Simulation summary

When the (0001) surface of Mg6Pd5HfBr36 (space group P321) is calculated with r²SCAN, the surface energy γ is 0.03 J/m².

We ran r²SCAN on the (010) face of TaLi4N3 (space group Ibca) and found that its surface energy γ is 1.12 J/m².

When the (113) face of TlDy15O25 (space group P1) is calculated with r²SCAN, the surface energy γ is 1.00 J/m².

We ran r2SCAN+rVV10 on the (0001) face of In3Se4 (space group R-3m) and found that its surface energy γ is 0.14 J/m².

When the (001) face of epsilon-SnAg3 (space group Pmmn) is calculated with RPBE, the surface energy γ is 0.41 J/m².

When the (01-2) face of Cu5O5N (space group P-1) is calculated with r2SCAN+U+rVV10 (remark: perhaps lowered by a distortion), the surface energy γ is 1.17 J/m².

When the (100) face of CsScRuC6N6 (space group F-43m) is calculated with r²SCAN, the surface energy γ is 0.59 J/m².

We ran r²SCAN on the (331) face of Pd6K2Si (space group Fm-3m) and found that its surface energy γ is 0.76 J/m².

We ran r²SCAN on the (011) face of Sn6Cu3Ir8Zr7Sc3Li4Sb4 (space group Pm) (remark: may be polar) and found that its surface energy γ is 1.70 J/m².

We ran r²SCAN on the (0001) surface of CuSc2Hf2N5 (space group R-3m) (remark: may be polar) and found that its surface energy γ is 2.36 J/m².

When the (211) surface of K10Na8Ge16O (space group P1) is calculated with r²SCAN, the surface energy γ is 0.29 J/m².

When the (001) surface of Nd2SiO5 (space group C2/c) is calculated with r²SCAN, the surface energy γ is 1.17 J/m².

We ran r2SCAN+D4 on the (010) face of chalcostibite copper antimony disulfide (space group Pnma) and found that its surface energy γ is 0.42 J/m².

We ran r²SCAN on the (10-12) surface of Sc2BeB2C (space group P-6m2) and found that its surface energy γ is 2.26 J/m².

We ran r2SCAN+rVV10 on the (10-17) surface of Pt2CuAg (space group R-3m) and found that its surface energy γ is 1.93 J/m².

When the (001) face of AlCoGeO5 (space group P-1) (ISPIN = 1) is calculated with r²SCAN (remark: may be polar), the surface energy γ is 1.86 J/m².